When orthorhombic CsYHgSe3 (Cmcm, #63) (-0.75% uniaxial strain along [010]) is calculated with HSE06, the first-shell Cs bond distance (max.) is 4.280 Å and the ⟨ε⊥⟩ is 0.104 %.
We ran r²SCAN on Cs2AlGaC4O12 (P-1) (+2% uniaxial strain along [100]) and found that its first-shell Cs bond distance (max.) is 3.088 Å and its ⟨ε⊥⟩ is -0.589 %.
We ran HSE06 on orthorhombic Cs2Rh2NiS4 (Cmme, #67) and found that its first-shell Cs bond distance (max.) is 4.118 Å.
When orthorhombic Cs2Li2RhO4 (Immm, #71) (+2% biaxial strain in the (001) plane) is calculated with r²SCAN, the first-shell Cs bond distance (max.) is 3.692 Å and the strain perpendicular to the (001) plane is -1.040 %.